Computed values

r²SCAN+rVV10 predicts that P_1 on Al(110) has a distance to the nearest Al atom (at its lowest site) of 2.45 Å, a height above the clean surface's outermost atom (at its lowest site) of 0.99 Å, a Bader charge (at its lowest site) of -2.19 e and a magnitude of its Hirshfeld spin moment (at its lowest site) of 0.00 μB.